Simulation summary

Crystal; Symmetry; Method; Remark; Result
La3TiAs5; P63/mcm; HSE06 with spin–orbit coupling; -; "undoped conductivity over relaxation time (a, 300 K) 63 ×10¹⁸ per Ω m s; undoped conductivity over relaxation time (a, 600 K) 62 ×10¹⁸ per Ω m s; undoped conductivity over relaxation time (a, 900 K) 62 ×10¹⁸ per Ω m s; undoped conductivity over relaxation time (c, 300 K) 570 ×10¹⁸ per Ω m s; undoped conductivity over relaxation time (c, 600 K) 570 ×10¹⁸ per Ω m s; undoped conductivity over relaxation time (c, 900 K) 570 ×10¹⁸ per Ω m s"
orthorhombic Ag₂SnTe₂S; Cmc2₁, no. 36; r2SCAN with spin–orbit coupling; The undoped crystal's own electrons and holes change the coefficient by 10 μV/K or more up to 10¹⁹ per cm³ at 300 K, up to 10²⁰ at 600 K and up to 10²⁰ at 900 K, and the second set's often at heavier doping and lower temperature too. Those values, of which some even have their sign reversed, hang on the gap, and on giving electrons and holes the same relaxation time. r2SCAN usually makes a gap too narrow. HSE06 gives these bands a gap of 0.52 eV; "undoped conductivity over relaxation time (a, 300 K) 0.060 ×10¹⁸ per Ω m s; undoped conductivity over relaxation time (a, 600 K) 0.52 ×10¹⁸ per Ω m s; undoped conductivity over relaxation time (a, 900 K) 1.2 ×10¹⁸ per Ω m s; undoped conductivity over relaxation time (b, 300 K) 0.10 ×10¹⁸ per Ω m s; undoped conductivity over relaxation time (b, 600 K) 0.83 ×10¹⁸ per Ω m s; undoped conductivity over relaxation time (b, 900 K) 1.9 ×10¹⁸ per Ω m s"
orthorhombic K₂NaInAs₂; Ibam, no. 72; r2SCAN with spin–orbit coupling; The undoped crystal's own electrons and holes change the coefficient by 10 μV/K or more up to 10¹⁸ per cm³ at 900 K, and the second set's often at heavier doping and lower temperature too. Those values hang on the gap, and on giving electrons and holes the same relaxation time. r2SCAN usually makes a gap too narrow. HSE06 gives these bands a gap of 1.37 eV; "undoped conductivity over relaxation time (a, 900 K) 0.0054 ×10¹⁸ per Ω m s; undoped conductivity over relaxation time (b, 900 K) 0.0046 ×10¹⁸ per Ω m s; undoped conductivity over relaxation time (c, 900 K) 0.0057 ×10¹⁸ per Ω m s"
monoclinic In₃AsTe₃; Cm, no. 8; r2SCAN with spin–orbit coupling; The undoped crystal's own electrons and holes change the coefficient by 10 μV/K or more up to 10¹⁸ per cm³ at 300 K, up to 10¹⁹ at 600 K and up to 10²⁰ at 900 K, and the second set's often at heavier doping and lower temperature too. Those values, of which some even have their sign reversed, hang on the gap, and on giving electrons and holes the same relaxation time. r2SCAN usually makes a gap too narrow. HSE06 gives these bands a gap of 0.37 eV; "undoped conductivity over relaxation time (300 K) 0.17 ×10¹⁸ per Ω m s; undoped conductivity over relaxation time (600 K) 0.99 ×10¹⁸ per Ω m s; undoped conductivity over relaxation time (900 K) 2.3 ×10¹⁸ per Ω m s"
trigonal Bi₂Sn₂Te₅; P3̄m1, no. 164; HSE06 with spin–orbit coupling; -; "undoped conductivity over relaxation time (300 K) 2.1 ×10¹⁸ per Ω m s; undoped conductivity over relaxation time (600 K) 5.9 ×10¹⁸ per Ω m s; undoped conductivity over relaxation time (900 K) 9.5 ×10¹⁸ per Ω m s"
trigonal Cu₂ScInO₄; P3̄m1, no. 164; r2SCAN with spin–orbit coupling; The undoped crystal's own electrons and holes change the coefficient by 10 μV/K or more up to 10¹⁹ per cm³ at 900 K, and the second set's often at heavier doping and lower temperature too. Those values hang on the gap, and on giving electrons and holes the same relaxation time. r2SCAN usually makes a gap too narrow. HSE06 gives these bands a gap of 2.10 eV; "undoped conductivity over relaxation time (600 K) 0.00069 ×10¹⁸ per Ω m s; undoped conductivity over relaxation time (900 K) 0.032 ×10¹⁸ per Ω m s"
NaCuZrS3; Cmcm; r2SCAN with spin–orbit coupling; The undoped crystal's own electrons and holes change the coefficient by 10 μV/K or more up to 10¹⁸ per cm³ at 600 K and up to 10¹⁹ at 900 K, and the second set's often at heavier doping and lower temperature too. Those values hang on the gap, and on giving electrons and holes the same relaxation time. r2SCAN usually makes a gap too narrow. HSE06 gives these bands a gap of 1.40 eV; "undoped conductivity over relaxation time (600 K) 0.0059 ×10¹⁸ per Ω m s; undoped conductivity over relaxation time (900 K) 0.13 ×10¹⁸ per Ω m s"
Ni2In-type SrH₂; -; r2SCAN with spin–orbit coupling; -; "undoped conductivity over relaxation time (a, 900 K) 0.00012 ×10¹⁸ per Ω m s; undoped conductivity over relaxation time (c, 900 K) 6.5e-05 ×10¹⁸ per Ω m s"
wurtz-stannite Ag₂CdGeS₄; -; HSE06 with spin–orbit coupling; -; "undoped conductivity over relaxation time (a, 900 K) 0.00012 ×10¹⁸ per Ω m s; undoped conductivity over relaxation time (b, 900 K) 9e-05 ×10¹⁸ per Ω m s; undoped conductivity over relaxation time (c, 900 K) 9.4e-05 ×10¹⁸ per Ω m s"
YNbRh2Sb2; Pmn21; r2SCAN with spin–orbit coupling; The undoped crystal's own electrons and holes change the coefficient by 10 μV/K or more up to 10¹⁸ per cm³ at 600 K and up to 10¹⁹ at 900 K, and the second set's often at heavier doping and lower temperature too. Those values hang on the gap, and on giving electrons and holes the same relaxation time. HSE06 gives these bands a gap of 1.07 eV; "undoped conductivity over relaxation time (600 K) 0.0052 ×10¹⁸ per Ω m s; undoped conductivity over relaxation time (900 K) 0.098 ×10¹⁸ per Ω m s"
hexagonal Na₃Bi; P6₃/mmc, no. 194; HSE06 with spin–orbit coupling; -; "undoped conductivity over relaxation time (300 K) 0.65 ×10¹⁸ per Ω m s; undoped conductivity over relaxation time (600 K) 1.8 ×10¹⁸ per Ω m s; undoped conductivity over relaxation time (900 K) 3.3 ×10¹⁸ per Ω m s"
3R-MoTe2; R3m; r2SCAN with spin–orbit coupling; The undoped crystal's own electrons and holes change the coefficient by 10 μV/K or more up to 10¹⁹ per cm³ at 900 K, and the second set's often at heavier doping and lower temperature too. Those values hang on the gap, and on giving electrons and holes the same relaxation time. r2SCAN usually makes a gap too narrow. HSE06 gives these bands a gap of 1.18 eV; "undoped conductivity over relaxation time (a, 600 K) 0.0024 ×10¹⁸ per Ω m s; undoped conductivity over relaxation time (a, 900 K) 0.086 ×10¹⁸ per Ω m s; undoped conductivity over relaxation time (c, 600 K) 0.0015 ×10¹⁸ per Ω m s; undoped conductivity over relaxation time (c, 900 K) 0.051 ×10¹⁸ per Ω m s"
tetragonal PbSnTe₂; P4/mmm, no. 123; HSE06 with spin–orbit coupling; -; "undoped conductivity over relaxation time (300 K) 1.5 ×10¹⁸ per Ω m s; undoped conductivity over relaxation time (600 K) 4.5 ×10¹⁸ per Ω m s; undoped conductivity over relaxation time (900 K) 7.9 ×10¹⁸ per Ω m s"
orthorhombic Sc₂TeSe₂; Immm, no. 71; HSE06 with spin–orbit coupling; -; "undoped conductivity over relaxation time (a, 600 K) 8.4e-05 ×10¹⁸ per Ω m s; undoped conductivity over relaxation time (a, 900 K) 0.0068 ×10¹⁸ per Ω m s; undoped conductivity over relaxation time (b, 600 K) 4.6e-05 ×10¹⁸ per Ω m s; undoped conductivity over relaxation time (b, 900 K) 0.0039 ×10¹⁸ per Ω m s; undoped conductivity over relaxation time (c, 600 K) 5e-05 ×10¹⁸ per Ω m s; undoped conductivity over relaxation time (c, 900 K) 0.0044 ×10¹⁸ per Ω m s"
Pd(SO4)2; C2/m; r2SCAN with spin–orbit coupling; "The undoped crystal's own electrons and holes change the coefficient by 10 μV/K or more up to 10¹⁸ per cm³ at 900 K, and the second set's often at heavier doping and lower temperature too. Those values hang on the gap, and on giving electrons and holes the same relaxation time. r2SCAN usually makes a gap too narrow. HSE06 gives these bands a gap of 2.83 eV; The holes are so heavy that they may hop rather than move in bands, which the calculation assumes"; "undoped conductivity over relaxation time (best conducting, 900 K) 0.0013 ×10¹⁸ per Ω m s; undoped conductivity over relaxation time (second, 900 K) 0.00020 ×10¹⁸ per Ω m s; undoped conductivity over relaxation time (third, 900 K) 8.2e-05 ×10¹⁸ per Ω m s"
orthorhombic ZrPtSi; Pnma, no. 62; r2SCAN with spin–orbit coupling; The undoped crystal's own electrons and holes change the coefficient by 10 μV/K or more up to 10²¹ per cm³ at 300 K, up to 10²¹ at 600 K and up to 10²¹ at 900 K, and the second set's often at heavier doping and lower temperature too. Those values, of which some even have their sign reversed, hang on the overlap, and on giving electrons and holes the same relaxation time. HSE06 gives these bands no gap; "undoped conductivity over relaxation time (a, 300 K) 15 ×10¹⁸ per Ω m s; undoped conductivity over relaxation time (a, 600 K) 17 ×10¹⁸ per Ω m s; undoped conductivity over relaxation time (a, 900 K) 22 ×10¹⁸ per Ω m s; undoped conductivity over relaxation time (b, 300 K) 29 ×10¹⁸ per Ω m s; undoped conductivity over relaxation time (b, 600 K) 36 ×10¹⁸ per Ω m s; undoped conductivity over relaxation time (b, 900 K) 44 ×10¹⁸ per Ω m s"
trigonal BaGa₂H₂; P3̄m1, no. 164; HSE06 with spin–orbit coupling; -; "undoped conductivity over relaxation time (a, 300 K) 20 ×10¹⁸ per Ω m s; undoped conductivity over relaxation time (a, 600 K) 23 ×10¹⁸ per Ω m s; undoped conductivity over relaxation time (a, 900 K) 27 ×10¹⁸ per Ω m s; undoped conductivity over relaxation time (c, 300 K) 13 ×10¹⁸ per Ω m s; undoped conductivity over relaxation time (c, 600 K) 14 ×10¹⁸ per Ω m s; undoped conductivity over relaxation time (c, 900 K) 17 ×10¹⁸ per Ω m s"
monoclinic Ba₂SrCaTe₄; P2/m, no. 10; r2SCAN with spin–orbit coupling; -; "undoped conductivity over relaxation time (best conducting, 900 K) 0.00030 ×10¹⁸ per Ω m s; undoped conductivity over relaxation time (second, 900 K) 0.00029 ×10¹⁸ per Ω m s; undoped conductivity over relaxation time (third, 900 K) 0.00029 ×10¹⁸ per Ω m s"
monoclinic BaAuSe₃; P2₁/m, no. 11; HSE06 with spin–orbit coupling; -; "undoped conductivity over relaxation time (third, 300 K) 0.92 ×10¹⁸ per Ω m s; undoped conductivity over relaxation time (third, 600 K) 0.94 ×10¹⁸ per Ω m s; undoped conductivity over relaxation time (third, 900 K) 1.0 ×10¹⁸ per Ω m s"
CuAuAl2Te4; I-4; r2SCAN with spin–orbit coupling; -; "undoped conductivity over relaxation time (600 K) 3.8e-05 ×10¹⁸ per Ω m s; undoped conductivity over relaxation time (900 K) 0.0033 ×10¹⁸ per Ω m s"
orthorhombic CdZn₄Te₄Se; Imm2, no. 44; r2SCAN with spin–orbit coupling; -; "undoped conductivity over relaxation time (a, 900 K) 0.00081 ×10¹⁸ per Ω m s; undoped conductivity over relaxation time (b, 900 K) 0.00075 ×10¹⁸ per Ω m s; undoped conductivity over relaxation time (c, 900 K) 0.00079 ×10¹⁸ per Ω m s"
rhombohedral GeAs₂Te₄; R3̄m, no. 166; r2SCAN with spin–orbit coupling; The undoped crystal's own electrons and holes change the coefficient by 10 μV/K or more up to 10¹⁸ per cm³ at 300 K, up to 10¹⁹ at 600 K and up to 10²⁰ at 900 K, and the second set's often at heavier doping and lower temperature too. Those values, of which some even have their sign reversed, hang on the gap, and on giving electrons and holes the same relaxation time. r2SCAN usually makes a gap too narrow. HSE06 gives these bands a gap of 0.31 eV; "undoped conductivity over relaxation time (a, 300 K) 0.37 ×10¹⁸ per Ω m s; undoped conductivity over relaxation time (a, 600 K) 3.8 ×10¹⁸ per Ω m s; undoped conductivity over relaxation time (a, 900 K) 12 ×10¹⁸ per Ω m s; undoped conductivity over relaxation time (c, 300 K) 0.21 ×10¹⁸ per Ω m s; undoped conductivity over relaxation time (c, 600 K) 2.2 ×10¹⁸ per Ω m s; undoped conductivity over relaxation time (c, 900 K) 6.6 ×10¹⁸ per Ω m s"
EuGe2-type CaSi₂; P3̄m1, no. 164; r2SCAN with spin–orbit coupling; The undoped crystal's own electrons and holes change the coefficient by 10 μV/K or more up to 10²¹ per cm³ at 300 K, up to 10²¹ at 600 K and up to 10²¹ at 900 K, and the second set's often at heavier doping and lower temperature too. Those values, of which some even have their sign reversed, hang on the overlap, and on giving electrons and holes the same relaxation time. r2SCAN can close a real gap; "undoped conductivity over relaxation time (300 K) 180 ×10¹⁸ per Ω m s; undoped conductivity over relaxation time (600 K) 180 ×10¹⁸ per Ω m s; undoped conductivity over relaxation time (900 K) 190 ×10¹⁸ per Ω m s"
ScIr3B4; P63/m; r2SCAN with spin–orbit coupling; The undoped crystal's own electrons and holes change the coefficient by 10 μV/K or more up to 10²¹ per cm³ at 300 K, up to 10²¹ at 600 K and up to 10²¹ at 900 K, and the second set's often at heavier doping and lower temperature too. Those values hang on the overlap, and on giving electrons and holes the same relaxation time. r2SCAN can close a real gap. HSE06 gives these bands no gap; "undoped conductivity over relaxation time (300 K) 49 ×10¹⁸ per Ω m s; undoped conductivity over relaxation time (600 K) 51 ×10¹⁸ per Ω m s; undoped conductivity over relaxation time (900 K) 55 ×10¹⁸ per Ω m s"